r2SCAN meta-GGA run on orthorhombic ZrCoAs (Pnma, no. 62) finished: worst-axis resistivity scaling figure of merit ρ_0 × λ = 138 ×10⁻¹⁶ Ω m²
r2SCAN meta-GGA run on monoclinic Mg2HfZr (P21/m, no. 11) finished: unscreened Drude plasma frequency ħω_p = 3.61 eV, minimum unscreened plasma energy over polarizations = 2.63 eV, lowest plasmon frequency = 14.57 eV, −ε′/ε″ (633 nm) = 0.14, solar absorptance at zero transmittance = 36 %, luminous transmittance T_lum for a 10 nm thin film = 18 %
r²SCAN with spin–orbit coupling run on cubic Sr2HfTiO6 (Fm-3m, no. 225) finished: conduction band spin splitting parameter α_c = 0.00 eV Å
r²SCAN+rVV10 run on monoclinic AuAsTe (Cm, no. 8) finished: Re(ε) at 633 nm = -8.9, imaginary dielectric function ε_2(633 nm) = 18